Simulation summary

With RPBE, we obtain for a Si dangling bond (backed by three Si) near the interface of HfO2 on Si(001) (0.7 Å into the Si from interface 2, the lower (001) face of Si against HfO2, total charge 0, reaction: Si• + H2 → Si-H + H) (remark: one path at one site in one model; the released atom ends up bonded, not free; the same calculation in HSE06 missed its lab check) an energy of the initial state relative to the neutral dangling bond alone and H2 in the gas of 0.30 eV, an energy of the transition state relative to the neutral dangling bond alone and H2 in the gas of 1.26 eV, an energy of the final state relative to the neutral dangling bond alone and H2 in the gas of 0.28 eV and a reaction energy from separated reactants to separated products of 1.37 eV.
With r2SCAN+rVV10, we obtain for a Si dangling bond (backed by three Si, a centre of the Pb family) near the interface of nitrided-SiO2/Si(001) (1.0 Å into the Si from interface 1, total charge 0, reaction: Si• + H2 → Si-H + H) (remark: one path at one site in one model; the released atom ends up bonded, not free; the same calculation in HSE06 missed its lab check) an energy of the initial state relative to the neutral dangling bond alone and H2 in the gas of 0.68 eV, an energy of the transition state relative to the neutral dangling bond alone and H2 in the gas of 0.92 eV, an energy of the final state relative to the neutral dangling bond alone and H2 in the gas of 0.66 eV and a reaction energy from separated reactants to separated products of 1.41 eV.
With RPBE, we obtain for a near-interface N dangling bond back-bonded to two Ga and one Al for Si3N4 on polar Al0.25Ga0.75N faces (0.8 Å into the Al0.25Ga0.75N from interface 2, the N face, (000-1), of Al0.25Ga0.75N against Si3N4, total charge 0, reaction: N• + H2 → N-H + H) (remark: one path at one site in one model; the released atom ends up bonded, not free; not checked against measurements) an energy of the initial state relative to the neutral dangling bond alone and H2 in the gas of 0.49 eV, an energy of the final state relative to the neutral dangling bond alone and H2 in the gas of -0.12 eV and a reaction energy from separated reactants to separated products of -0.03 eV.
With r2SCAN, we obtain for an unsaturated bond on Ge coordinated by three O atoms close to where nitrided GeO2 meets the Ge(001) surface (5.1 Å into the amorphous GeO2 from interface 1, total charge 0, reaction: Ge• + H2 → Ge-H + H) (remark: one path at one site in one model; not checked against measurements) an energy of the initial state relative to the neutral dangling bond alone and H2 in the gas of 0.06 eV and a reaction energy from separated reactants to separated products of 1.09 eV.
With r2SCAN+rVV10, we obtain for a Ga dangling bond (backed by three N) near the interface of SiO2 on the polar faces of Al0.25Ga0.75N (0.6 Å into the Al0.25Ga0.75N from interface 1, the metal face, (0001), of Al0.25Ga0.75N against SiO2, total charge 0, reaction: Ga• + H2 → Ga-H + H) (remark: one path at one site in one model; the H2 is bound to the site; the released atom ends up bonded, not free; not checked against measurements) an energy of the initial state relative to the neutral dangling bond alone and H2 in the gas of -0.36 eV, an energy of the transition state relative to the neutral dangling bond alone and H2 in the gas of 0.63 eV, an energy of the final state relative to the neutral dangling bond alone and H2 in the gas of -0.18 eV and a reaction energy from separated reactants to separated products of 1.28 eV.
With r2SCAN, we obtain for a threefold-coordinated Si atom with one dangling bond and three O neighbours, near the interface between SiO2 and Si0.75Ge0.25(001) strained to the Si lattice (3.6 Å into the amorphous SiO2 from interface 2, total charge 0, reaction: Si• + H2 → Si-H + H) (remark: one path at one site in one model; the same calculation in HSE06 missed its lab check) an energy of the initial state relative to the neutral dangling bond alone and H2 in the gas of -0.02 eV, an energy of the transition state relative to the neutral dangling bond alone and H2 in the gas of 0.44 eV and a reaction energy from separated reactants to separated products of 0.44 eV.
Calculations on a C dangling bond (backed by three Si, a C adatom over a second-layer C) near the interface of SiO2 on the polar faces of 4H-SiC (0.5 Å into the amorphous SiO2 from interface 1, the Si face, (0001), of 4H-SiC against SiO2, total charge 0, reaction: C• + H2 → C-H + H) with r2SCAN+rVV10 (remark: one path at one site in one model; the released atom ends up bonded, not free; the same calculation in HSE06 missed its lab check) yield an energy of the initial state relative to the neutral dangling bond alone and H2 in the gas of -0.05 eV, an energy of the transition state relative to the neutral dangling bond alone and H2 in the gas of 0.51 eV, an energy of the final state relative to the neutral dangling bond alone and H2 in the gas of -2.18 eV and a reaction energy from separated reactants to separated products of 0.05 eV.
Calculations on a Ga dangling bond (backed by two Sb and one O) near the interface of Al2O3 on Ga-terminated GaSb(001) (0.2 Å into the GaSb from interface 1, the upper cation-terminated (001) face of GaSb against Al2O3, total charge 0, reaction: Ga• + H2 → Ga-H + H) with r2SCAN+rVV10 (remark: one path at one site in one model; the released atom ends up bonded, not free; not checked against measurements) yield an energy of the initial state relative to the neutral dangling bond alone and H2 in the gas of 0.10 eV, an energy of the transition state relative to the neutral dangling bond alone and H2 in the gas of 1.34 eV and a reaction energy from separated reactants to separated products of 1.70 eV.
With RPBE, we obtain for a Si dangling bond (backed by two Si and one O) near the interface of Hf0.5Zr0.5O2/SiO2 on Si(001) (0.5 Å into the Si from interface 4, the lower (001) face of Si against SiO2, total charge 0, reaction: Si• + H2 → Si-H + H) (remark: one path at one site in one model; the released atom ends up bonded, not free; the same calculation in HSE06 missed its lab check) an energy of the initial state relative to the neutral dangling bond alone and H2 in the gas of 0.08 eV, an energy of the transition state relative to the neutral dangling bond alone and H2 in the gas of 1.22 eV, an energy of the final state relative to the neutral dangling bond alone and H2 in the gas of -0.04 eV and a reaction energy from separated reactants to separated products of 1.09 eV.
Calculations on Si dangling-bond defect of the Si_2O≡Si type near the interface of HfSiO4 on Si(001) (0.7 Å into the Si from interface 1, the upper (001) face of Si against HfSiO4, total charge 0, reaction: Si• + H2 → Si-H + H) with LC-ωPBE (remark: one path at one site in one model; the released atom ends up bonded, not free; the same calculation in HSE06 missed its lab check) yield an energy of the initial state relative to the neutral dangling bond alone and H2 in the gas of 0.18 eV, an energy of the transition state relative to the neutral dangling bond alone and H2 in the gas of 1.18 eV and a reaction energy from separated reactants to separated products of 0.86 eV.
Calculations on a near-interface N dangling bond back-bonded to three Ga atoms in Al2SiO5/GaN(0001) (1.0 Å into the GaN from interface 2, the N face, (000-1), of GaN against Al2SiO5, total charge 0, reaction: N• + H2 → N-H + H) with HISS (remark: one path at one site in one model; not checked against measurements) yield an energy of the initial state relative to the neutral dangling bond alone and H2 in the gas of 0.14 eV, an energy of the transition state relative to the neutral dangling bond alone and H2 in the gas of 0.48 eV, an energy of the final state relative to the neutral dangling bond alone and H2 in the gas of -0.28 eV and a reaction energy from separated reactants to separated products of -0.35 eV.
With HSE06, we obtain for a Si dangling bond back-bonded to three Si atoms near the Al2O3/Si(001) interface (0.9 Å into the Si from interface 1, the upper (001) face of Si against Al2O3, total charge 0, reaction: Si• + H2 → Si-H + H) (remark: one path at one site in one model; the bonds that change differ from those named; the released atom ends up bonded, not free; this method missed its lab check) an energy of the initial state relative to the neutral dangling bond alone and H2 in the gas of 0.39 eV, an energy of the transition state relative to the neutral dangling bond alone and H2 in the gas of 1.33 eV, an energy of the final state relative to the neutral dangling bond alone and H2 in the gas of -0.12 eV and a reaction energy from separated reactants to separated products of 1.38 eV.